Formula, Space group, Case, Method, Remark, Result, experimental value
trigonal Ti3GaCN, P-3m1, "neutral V(Ti) center (next to 6 N), calculated in a cell of 48 atoms", MS0, -, N(E) within ~0.4 eV of EF 0.337 states/eV per atom, -
hexagonal Hf4AuGaN2, P-6m2, -, GGA-PBEsol, -, N(E) within ~0.4 eV of EF 0.388 states/eV per atom, -
alpha-W, -, "Ta(W) center, 1 in every 32 substituted", WC, -, N(E) within ~0.4 eV of EF 0.511 states/eV per atom, -
triclinic Nb4Ru5Ir, P-1, "neutral V(Nb) center (9-fold site), calculated in a cell of 30 atoms", HSE06, -, N(E) within ~0.4 eV of EF 0.503 states/eV per atom, -
L12 CoPt3, -, -, AM05, -, N(E) within ~0.4 eV of EF 1.393 states/eV per atom; electron spin polarization in an energy window around EF -46.46 %; maximum atom-resolved spin moment 1.947 μ_B, "ordered moment = 1.64 μB (Cu3Au type, for Co, atomically ordered)"
triclinic Au6Cu3Ga2, P-1, "neutral V(Au) center (next to 6 Au, 4 Cu and 2 Ga), calculated in a cell of 33 atoms", GGA-PBEsol, -, N(E) within ~0.4 eV of EF 0.298 states/eV per atom, -
Co2AlSi2, P-3m1, -, AM05, -, N(E) within ~0.4 eV of EF 0.338 states/eV per atom, -
cubic V2MoMn, Fm-3m, "Ti(V) center, 12.5% Ti doping", r2SCAN+SOC, -, N(E) within ~0.4 eV of EF 0.726 states/eV per atom, -
tetragonal Hf2Fe2Zn, P4/mbm, "Mn(Fe) center, 1 in every 12 substituted", HSE06, -, N(E) within ~0.4 eV of EF 0.521 states/eV per atom; electron spin polarization in an energy window around EF 9.24 %; total spin magnetic moment of the cell 21.1 μ_B; maximum atom-resolved spin moment 2.914 μ_B, -
cubic PtGaSi, F-43m, "neutral V(Ga) center, calculated in a cell of 48 atoms", r2SCAN+SOC, doubtful, N(E) within ~0.4 eV of EF 0.368 states/eV per atom, -
orthorhombic Sc2IrPtIn4, Amm2, -, LDA, -, N(E) within ~0.4 eV of EF 0.470 states/eV per atom, -
orthorhombic Ni13Al3, Amm2, "Pb(Al) center (next to 2 Al and 10 Ni), 1 in every 6 substituted", r²SCAN, -, N(E) within ~0.4 eV of EF 1.044 states/eV per atom; electron spin polarization in an energy window around EF -55.09 %; total spin magnetic moment of the cell 11.85 μ_B; maximum atom-resolved spin moment 0.606 μ_B, -
orthorhombic TaNbNi, Fmmm, "Pd(Ni) center, 1 in every 12 substituted", r2SCAN+SOC, -, N(E) within ~0.4 eV of EF 0.903 states/eV per atom, -
tetragonal Ca2IrPd3Sn4, P-4m2, "Bi(Sn) center (site 1 of 3), 1 in every 16 substituted", optPBE-vdW, -, N(E) within ~0.4 eV of EF 0.485 states/eV per atom, -
A15 Mo3Si, Pm-3n, -, HLE17, -, N(E) within ~0.4 eV of EF 0.517 states/eV per atom, -
hexagonal Ba2CuZn, P6_3/mmc, "Fe(Cu) center, 1 in every 8 substituted", LDA, -, N(E) within ~0.4 eV of EF 0.758 states/eV per atom; maximum atom-resolved spin moment 2.451 μ_B, -
tetragonal Pt6AuIn, P4/mmm, -, HSE06, -, N(E) within ~0.4 eV of EF 0.614 states/eV per atom, -
MgAuSb, I-4m2, "Sn substituting for Sb, under -2% of biaxial strain in the (001) plane, 25% Sn", HSE06, -, N(E) within ~0.4 eV of EF 0.136 states/eV per atom, -
MnFeGe, P31m, -, GGA-PBEsol, -, N(E) within ~0.4 eV of EF 0.825 states/eV per atom; electron spin polarization in an energy window around EF -10.27 %; maximum atom-resolved spin moment 2.923 μ_B, -
Y2Cu3Si, Fmmm, -, r2SCAN+SOC, -, N(E) within ~0.4 eV of EF 0.560 states/eV per atom, -
tetragonal CaLaY2Ru, P4/mmm, "neutral V(La) center, calculated in a cell of 30 atoms", r²SCAN, -, N(E) within ~0.4 eV of EF 0.902 states/eV per atom, -
tetragonal Ta2Si, I4/mcm, -, r2SCAN+SOC, -, N(E) within ~0.4 eV of EF 0.484 states/eV per atom, -
orthorhombic La5Si3O, Fmmm, "S(O) center, 1 in every 4 substituted", GGA-PBEsol, "doubtful: the cells may differ in a second way, such as a distortion that only some of them made, so their differences needn't come from the stated change", N(E) within ~0.4 eV of EF 0.785 states/eV per atom, -
cubic Hf4Co7Ge6, Im-3m, "La(Hf) center, 1 in every 8 substituted", GGA-PBEsol, -, N(E) within ~0.4 eV of EF 0.505 states/eV per atom, -
orthorhombic Ir2Ni5Ga, Fmmm, "Ge(Ga) center, 1 in every 4 substituted", optB88-vdW, -, N(E) within ~0.4 eV of EF 1.321 states/eV per atom, -
monoclinic Fe2Pd5, C2/c, -, r²SCAN, -, N(E) within ~0.4 eV of EF 0.680 states/eV per atom; electron spin polarization in an energy window around EF -62.45 %; maximum atom-resolved spin moment 3.399 μ_B, -
monoclinic Ca2Mn3FeC4, C2, -, r²SCAN, doubtful, N(E) within ~0.4 eV of EF 0.461 states/eV per atom; electron spin polarization in an energy window around EF 5.24 %; maximum atom-resolved spin moment 2.014 μ_B, -
monoclinic Hf5C4N, C2/m, "Ti(Hf) center (site 1 of 3), 1 in every 15 substituted", GGA-PBEsol, -, N(E) within ~0.4 eV of EF 0.172 states/eV per atom, -
orthorhombic Hf3NbC4, Cmmm, "Si(C) center (next to 4 Hf and 2 Nb), 1 in every 16 substituted", HSE12s, -, N(E) within ~0.4 eV of EF 0.185 states/eV per atom, -
tetragonal Y3PdCu2, P4/mmm, -, rMS-RPBEl, -, N(E) within ~0.4 eV of EF 0.687 states/eV per atom, -
orthorhombic Nb5Si2P, Fmmm, -, AM05, -, N(E) within ~0.4 eV of EF 0.525 states/eV per atom, -
cubic HfPd3, Pm-3m, "Ti(Hf) center, 1 in every 8 substituted", HSE06, "doubtful: the average over energy may be far from the value at the Fermi level itself, and can even change the other way", N(E) within ~0.4 eV of EF 0.110 states/eV per atom, -